α-AlF3(11-20), reaction Al(CH3)2* + F* + CH4(g) → Al(CH3)3* + HF(g) at a top Al atom (originally bonded to 5 F), 1.39 nm² cell
functional: rev-vdW-DF2//r2SCAN+rVV10
remark: not checked against measurements; a state may be metastable; includes a rearrangement of the surface
reaction energy of ligand uptake: 2.54 eV

clean monoclinic HfO2(-111) surface, reaction Hf* + H(Me2amd)(g) → Hf(Me2amd)* + H* (on O) (Me2amd = N,N'-dimethylacetamidinate) at a top Hf atom (originally bonded to 6 O), surface unit cell of 1.31 nm²
functional: HSE06-D3(BJ)//r2SCAN+rVV10
remark: not checked against measurements
reaction energy of ligand uptake: -2.35 eV

amorphous Al2O3 with 7.2 F per nm², reaction Al(Me2amd)2* + F* + H(Me2amd)(g) → Al(Me2amd)3* + HF(g) (Me2amd = N,N'-dimethylacetamidinate) at a top Al atom (originally bonded to 2 O and 2 F), 1.11 nm² cell
functional: RPBE//r2SCAN+rVV10
remark: not checked against measurements; crowded by its periodic images; one patch of a glass that a learned potential made; the surface is metastable, as it has a lower form
reaction energy of ligand uptake: 1.54 eV

HfF4(100) with one added HfF4 unit, reaction Hf(CH3)* + F* + CH4(g) → Hf(CH3)2* + HF(g) at the added Hf atom (originally bonded to 6 F), 1.52 nm² cell
functional: rev-vdW-DF2//r2SCAN+rVV10
remark: not checked against measurements
reaction energy of ligand uptake: 2.53 eV